DFT results

r²SCAN with spin–orbit coupling gives tetragonal Ti2CoIr2CuAl2 in No. 115 an orbital moments (spins along c, Co) of 0.033 μB and an orbital moments (spins along a, Co) of 0.033 μB.